Calculated properties

According to PET-MAD-S 1.6 (machine-learned potential), ScYBN3 (P3m1, No. 156) has a V/N of 10 Å³ per atom.
According to PBEsol, In6As5N (P31m, No. 157) has a V/N of 26 Å³ per atom.